First-principles data

According to HSE06 on r2SCAN geometries, GaN (P63mc) with Sn on 2.78% of the Ga sites (1.2×10²¹ cm⁻³) (periodic array of neutral dopants, at the undoped r2SCAN lattice, no spin-orbit coupling) (remark: not checked against measurements) has a VBM energy of the doped crystal relative to the pristine VBM, after alignment at the host cores of -0.042 eV, a Bloch spectral weight of the VB edge of 99 %, a Sn share of the VB edge of 0.4 %, a host-core-aligned shift of the conduction band minimum (CBM) with doping of -0.274 eV, a band-unfolding weight of the CBM state of 97 % and a fraction of the conduction band edge state on tin of 4.0 %.
According to TASK on r2SCAN geometries, cubic SiC (3C, F-43m) with 3.12% of the silicon atoms replaced by germanium (1.5×10²¹ cm⁻³) (periodic dopants in charge state q = 0, undoped lattice parameters from r2SCAN, w/o SOC) (remark: not checked against measurements) has a VBM energy of the doped crystal relative to the pristine VBM, after alignment at the host cores of 0.012 eV, a Bloch spectral weight of the VB edge of 99 %, a Ge share of the VB edge of 1.3 %, a host-core-aligned shift of the conduction band minimum (CBM) with doping of 0.024 eV, a band-unfolding weight of the CBM state of 99 % and a fraction of the conduction band edge state on germanium of 2.5 %.